Simulation summary

When the etch step (*Ge)(*GeH)GeBr2 + Br(g) → (*Ge)GeBr3 + *GeH• (Br• breaking the Ge-Ge chain bond; once the site has reacted with 1 HBr) on Ge(110) with one H on each top Ge atom (1.36 nm^2 surface supercell) is calculated with r2SCAN+rVV10 (remark: other bonds change too; without the halogen atom's spin-orbit coupling), the change in zero-point energy from the separated reactants to the product is -0.01 eV. When a Si dangling bond (backed by two Si and one O) near the interface of SiO2 on Si(001) (model 3) (0.7 Å into the Si from interface 2, total charge 0, reaction: Si-H + HF → Si-F + H2) is calculated with DFT-r2SCAN (remark: one path at one site in one model; an end point may not be fully relaxed; not checked against measurements), the Ea,fwd is 1.22 eV. When S_N-doped cubic BN (F-43m) at 3.12% N-site occupancy (2.7×10^21 cm^-3) (periodic neutral impurities, r2SCAN lattice of the undoped host, spin-orbit coupling neglected) is calculated with LAK on r2SCAN geometries (remark: not checked against measurements), the Fermi energy referenced to the CBM (RBA, dopant-free host, same electron density) is 0.721 eV and the rigid-band density of states at the Fermi level of the undoped host at the same electron concentration is 6e+21 per eV per cm³. When the reaction Ni(Me-amd)2(g) + 3/5 Si2H6(g) → Ni(s) + 6/5 [CH3][N]1[SiH]2[N]([CH3])[C]12[CH3](g) + 4/5 C2H6(g) + 8/5 CH2NH(g) (Me-amd: N,N'-dimethylacetamidinate) is calculated with optB88-vdW//rev-vdW-DF2 (remark: this method missed its lab check, putting depositions too far uphill), the ΔEel for the reaction is 0.41 eV, the ΔG_rxn (200 °C, each gas at 1 bar) is -1.09 eV, the ΔG_rxn (300 °C, each gas at 1 bar) is -1.40 eV and the ΔG_rxn (400 °C, each gas at 1 bar) is -1.71 eV. When the surface reaction SiI2CH3_ads → SiICH3_ads + I_ads on C54-type TiSi2(131) terminated by both Si and Ti atoms (axis convention a < b < c) is calculated with rev-vdW-DF2 (remark: this method missed its lab check), the ETS − EIS, with the adsorbed reactant as initial state is 0.02 eV. When the (C_O + Ge_Ga) complex in monoclinic Ga2O3 (charge 0, spin 1/2, on the Ga site with 4 O at a mean 1.84 Å and the O site with 3 Ga at a mean 1.87 Å, about C1 symmetry, nucleus: Ge with 3 O at 1.79 to 1.81 Å and 1 C at 1.83 Å, part of the defect, 1.83 Å from the atom with the most spin) is calculated with DFT-HSE06, the CQ(⁷³Ge) is 65.1 MHz, the electric field gradient asymmetry parameter is 0.32, the spin-up minus spin-down electron count in the atom's Voronoi cell is 0.022 electrons, the integrated s spin density inside the atomic PAW sphere is -0.008 electrons, the site-projected net spin of p character (PAW sphere) is -0.001 electrons and the d-orbital spin population in the atom's PAW sphere is 0.014 electrons. We ran transition-state theory on rev-vdW-DF2//r2SCAN+rVV10 on the reaction TiCl4 → TiCl3* + Cl* (dissociative adsorption) on monolayer MoS2, with one top S in 16 missing (periodic surface cell, 1.40 nm²) (remark: r2SCAN+rVV10 missed its lab check on barriers; a spin crossing wasn't calculated; its electronic state is in doubt; the saddle may be that of another motion) and found that its base-10 logarithm of the rate constant (s⁻¹) at 300 °C, with the adsorbed state as the initial state is 3.6 and its base-10 logarithm of the rate constant (s⁻¹) at 400 °C, with the adsorbed state as the initial state is 4.7. When rock salt AlN with B on 16.7% of the cation sites and Lu on 16.7% of the cation sites (stress-free, one quasi-random Al32B8Lu8N48 cell) is calculated with r2SCAN+rVV10, the average AIM (Bader) charge of Al is 2.51 e, the average AIM (Bader) charge of Lu is 1.97 e, the average AIM (Bader) charge of B is 2.24 e and the average AIM (Bader) charge of N is -2.38 e.